Calculated properties

crystal & case & theory & remark & result \\
\hline
amorphous InGaZnO4 of low density (5.53 g/cm³) & O atom (bonded to 1 In and 2 Zn; 3.07 Å from the defect) at interstitial H (charge -1; as H on metal; nearest metals Zn at 1.6 Å, Zn at 2.0 Å, Zn at 2.6 Å, Ga at 3.1 Å and Ga at 3.2 Å) & r²SCAN & such values missed their lab check; a learned potential made the glass; usually not the lowest form at this charge & NQCC C_Q for ¹⁷O 4.89 MHz; quadrupolar asymmetry 0.36 \\
a-In-Zn-O (cation ratio In:Zn = 1:5) & O atom (bonded to 1 In and 3 Zn; 3.76 Å from the defect) at an O vacancy (charge 0; the missing O was bonded to 3 In; nearest metals In at 1.8 Å, In at 1.9 Å, In at 2.3 Å, Zn at 3.1 Å and Zn at 3.2 Å) & LAK on r2SCAN geometries & such values missed their lab check; a learned potential made the glass & NQCC C_Q for ¹⁷O -2.30 MHz \\
a-In-Ga-O (cation ratio In:Ga = 3:1) & O atom (bonded to 2 In and 1 Ga at 1.82 to 2.13 Å), melt-quench model no. 3, without defects & LAK on r2SCAN geometries & such values missed their lab check; a learned potential made the glass & NQCC C_Q for ¹⁷O -2.97 MHz \\
non-crystalline In–Ga–Zn oxide with [In]:[Ga]:[Zn] = 5:1:6 & O atom (bonded to 3 In; 3.38 Å from the defect) at interstitial H (charge +1; as a hydroxyl; nearest metals Zn at 2.4 Å, Zn at 2.6 Å, In at 2.7 Å, In at 2.9 Å and Zn at 3.0 Å) & HSE06 on r2SCAN geometries & such values missed their lab check; a learned potential made the glass; the sign means little, as η is near 1 & NQCC C_Q for ¹⁷O -3.35 MHz \\
non-crystalline In–Ga–Zn oxide with [In]:[Ga]:[Zn] = 4:2:3 & O atom (neighbours Ga at 1.87 Å (which has 5 O), Zn at 1.97 Å (4 O), In at 2.11 Å (6 O); 3.07 Å from the defect) at an O vacancy (charge 0; the missing O was bonded to 1 In, 1 Ga and 1 Zn; nearest metals In at 1.4 Å, Zn at 1.9 Å, Zn at 2.7 Å, Ga at 3.1 Å and In at 3.4 Å) & r²SCAN & such values missed their lab check; a learned potential made the glass & NQCC C_Q for ¹⁷O 3.50 MHz; quadrupolar asymmetry 0.49 \\
non-crystalline In–Ga–Zn oxide with [In]:[Ga]:[Zn] = 3:1:2 & O atom (bonded to 2 In and 1 Zn; 2.77 Å from the defect) at an O vacancy holding one H (charge -1; as H on metal; the missing O was bonded to 3 In and 1 Zn; nearest metals Zn at 1.7 Å, In at 2.1 Å, In at 2.4 Å, In at 2.5 Å and In at 3.5 Å) & HSE06 on r2SCAN geometries & such values missed their lab check; a learned potential made the glass; it may ionize in a larger cell; metals trap two of the electrons, and in HSE06 such forms are almost never as stable as charge +1 & NQCC C_Q for ¹⁷O 5.97 MHz \\
a-In-Zn-O (cation ratio In:Zn = 1:2) & O atom (bonded to 3 Zn; 3.53 Å from the defect) at an O vacancy (charge 0; the missing O was bonded to 3 In and 1 Zn; nearest metals In at 1.2 Å, Zn at 2.1 Å, In at 2.3 Å, In at 3.1 Å and In at 3.2 Å) & r²SCAN & such values missed their lab check; a learned potential made the glass; the structure isn't a minimum in HSE06 & NQCC C_Q for ¹⁷O 4.98 MHz; quadrupolar asymmetry 0.28 \\
amorphous Ga-Zn oxide (Ga:Zn = 1:2) & O atom (bonded to 2 Ga and 2 Zn; to 2 Ga and 1 Zn without the defect; 2.70 Å from the defect) at interstitial H (charge -1; as H on metal; nearest metals Zn at 1.6 Å, Zn at 1.8 Å, Ga at 2.8 Å, Ga at 2.9 Å and Ga at 3.1 Å) & LAK on r2SCAN geometries & such values missed their lab check; a learned potential made the glass; usually not the lowest form at this charge & NQCC C_Q for ¹⁷O 3.86 MHz \\
a-Ga2O3 & O atom (bonded to 3 Ga; 3.73 Å from the defect) at interstitial H (charge -1; as a hydroxyl; nearest metals Ga at 2.4 Å, Ga at 2.5 Å, Ga at 2.5 Å, Ga at 2.6 Å and Ga at 2.7 Å) & HSE06 on r2SCAN geometries & such values missed their lab check; a learned potential made the glass; metals trap two of the electrons, and in HSE06 such forms are almost never as stable as charge +1; includes a lasting rearrangement of the glass & NQCC C_Q for ¹⁷O 5.26 MHz \\
amorphous In-Ga-Zn oxide (In:Ga:Zn = 1:2:1) & O atom (bonded to 2 Ga and 1 Zn at 1.82 to 1.97 Å), defect-free, quenched sample 4 & LAK on r2SCAN geometries & such values missed their lab check; a learned potential made the glass & NQCC C_Q for ¹⁷O 4.81 MHz \\
amorphous Ga-Zn oxide (Ga:Zn = 1:1) & O atom (bonded to 1 Ga and 3 Zn; 2.90 Å from the defect) at an O vacancy holding one H (charge +1; as H on metal; the missing O was bonded to 2 Ga and 2 Zn; nearest metals Ga at 1.8 Å, Zn at 2.0 Å, Ga at 2.5 Å, Zn at 2.7 Å and Zn at 2.9 Å) & LAK on r2SCAN geometries & such values missed their lab check; a learned potential made the glass & NQCC C_Q for ¹⁷O -2.16 MHz \\
amorphous In-Ga-Zn oxide (In:Ga:Zn = 2:1:1) & O atom (bonded to 2 In and 1 Ga at 1.81 to 2.12 Å), defect-free, quenched sample 6 & LAK on r2SCAN geometries & such values missed their lab check; a learned potential made the glass & NQCC C_Q for ¹⁷O 5.08 MHz \\
a-Ga-Zn-O (cation ratio Ga:Zn = 5:1) & O atom (bonded to 1 Ga and 2 Zn; 3.15 Å from the defect) at an O vacancy holding two H (charge 0; as two H on metals; the missing O was bonded to 3 Ga; nearest metals Ga at 1.6 Å, Ga at 2.0 Å, Ga at 2.1 Å, Ga at 3.5 Å and Ga at 3.5 Å) & LAK on r2SCAN geometries & such values missed their lab check; a learned potential made the glass & NQCC C_Q for ¹⁷O 4.76 MHz \\
non-crystalline In–Ga–Zn oxide with [In]:[Ga]:[Zn] = 1:1:4 & O atom (bonded to 1 Ga and 2 Zn; 2.98 Å from the defect) at an O vacancy (charge +2; the missing O was bonded to 1 Ga and 3 Zn; nearest metals Zn at 1.8 Å, Zn at 2.3 Å, Zn at 2.3 Å, Ga at 2.3 Å and Ga at 3.2 Å) & r²SCAN & such values missed their lab check; a learned potential made the glass; includes a lasting rearrangement of the glass & NQCC C_Q for ¹⁷O 4.31 MHz; quadrupolar asymmetry 0.40 \\
amorphous In-Ga-Zn oxide (In:Ga:Zn = 4:1:1) & O atom (bonded to 3 In; to 3 In and 1 Ga without the defect; 2.91 Å from the defect) at an O vacancy (charge +2; the missing O was bonded to 3 In and 1 Zn; nearest metals In at 2.3 Å, In at 2.4 Å, In at 2.4 Å, Zn at 2.7 Å and Ga at 3.6 Å) & HSE06 on r2SCAN geometries & such values missed their lab check; a learned potential made the glass; includes a lasting rearrangement of the glass & NQCC C_Q for ¹⁷O 5.14 MHz \\
a-Ga-Zn-O (cation ratio Ga:Zn = 1:5) & O atom (bonded to 1 Ga and 3 Zn; to 1 Ga and 2 Zn without the defect; 2.72 Å from the defect) at an O vacancy holding one H (charge -1; as H on metal; the missing O was bonded to 1 Ga and 2 Zn; nearest metals Zn at 1.8 Å, Zn at 2.1 Å, Zn at 2.7 Å, Zn at 2.7 Å and Ga at 2.9 Å) & r²SCAN & such values missed their lab check; a learned potential made the glass; metals trap two of the electrons, and in HSE06 such forms are almost never as stable as charge +1 & NQCC C_Q for ¹⁷O 2.48 MHz; quadrupolar asymmetry 0.30 \\
non-crystalline In–Ga–Zn oxide with [In]:[Ga]:[Zn] = 3:1:1 & O atom (bonded to 4 In; 3.81 Å from the defect) at an O vacancy holding one H (charge +1; as H on metal; the missing O was bonded to 3 In and 1 Ga; nearest metals Ga at 2.0 Å, In at 2.3 Å, In at 2.4 Å, In at 2.5 Å and In at 2.9 Å) & LAK on r2SCAN geometries & such values missed their lab check; a learned potential made the glass & NQCC C_Q for ¹⁷O -2.35 MHz \\
non-crystalline In–Ga–Zn oxide with [In]:[Ga]:[Zn] = 1:3:2 & O atom (bonded to 1 In, 1 Ga and 1 Zn at 1.86 to 2.07 Å), melt-quench model no. 3, without defects & LAK on r2SCAN geometries & such values missed their lab check; a learned potential made the glass & NQCC C_Q for ¹⁷O 5.58 MHz \\
amorphous In-Ga-Zn oxide (In:Ga:Zn = 2:2:1) & O atom (bonded to 2 In and 1 Ga at 1.86 to 2.16 Å), defect-free, quenched sample 5 & r²SCAN & such values missed their lab check; a learned potential made the glass & NQCC C_Q for ¹⁷O 5.26 MHz; quadrupolar asymmetry 0.35 \\
non-crystalline In–Ga–Zn oxide with [In]:[Ga]:[Zn] = 1:1:2 & O atom (neighbours Zn at 1.94 Å (which has 3 O), Zn at 1.96 Å (4 O), Zn at 2.11 Å (4 O), Zn at 2.26 Å (4 O); 2.72 Å from the defect) at an O vacancy (charge 0; the missing O was bonded to 1 In, 1 Ga and 2 Zn; nearest metals Ga at 1.7 Å, Zn at 1.7 Å, In at 1.8 Å, Zn at 2.3 Å and In at 3.4 Å) & LAK on r2SCAN geometries & such values missed their lab check; a learned potential made the glass & NQCC C_Q for ¹⁷O 1.85 MHz; quadrupolar asymmetry 0.67 \\
amorphous In-Ga-Zn oxide (In:Ga:Zn = 10:1:1) & O atom (bonded to 3 In at 2.04 to 2.06 Å), defect-free, quenched sample 4 & r2SCAN with semicore states & such values missed their lab check; a learned potential made the glass & NQCC C_Q for ¹⁷O 3.96 MHz \\
a-In-Zn-O (cation ratio In:Zn = 2:1) & O atom (bonded to 4 In; 3.82 Å from the defect) at an O vacancy (charge +2; the missing O was bonded to 3 In; nearest metals In at 2.2 Å, In at 2.2 Å, In at 2.8 Å, In at 3.3 Å and In at 3.6 Å) & r²SCAN & such values missed their lab check; a learned potential made the glass; includes a lasting rearrangement of the glass & NQCC C_Q for ¹⁷O 2.79 MHz; quadrupolar asymmetry 0.28 \\
amorphous In2O3 & O atom (bonded to 4 In; to 3 In without the defect; 3.27 Å from the defect) at interstitial H (charge -1; as a hydroxyl; nearest metals In at 2.4 Å, In at 2.5 Å, In at 2.6 Å, In at 2.8 Å and In at 3.1 Å) & r²SCAN & such values missed their lab check; a learned potential made the glass; the structure isn't a minimum in HSE06; metals trap two of the electrons, and in HSE06 such forms are almost never as stable as charge +1; includes a lasting rearrangement of the glass & NQCC C_Q for ¹⁷O 2.63 MHz; quadrupolar asymmetry 0.76 \\
amorphous In-Ga-Zn oxide (In:Ga:Zn = 2:1:3) & O atom (bonded to 1 In, 1 Ga and 2 Zn at 1.90 to 2.23 Å), defect-free, quenched sample 2 & HSE06 on r2SCAN geometries & such values missed their lab check; a learned potential made the glass & NQCC C_Q for ¹⁷O 4.18 MHz \\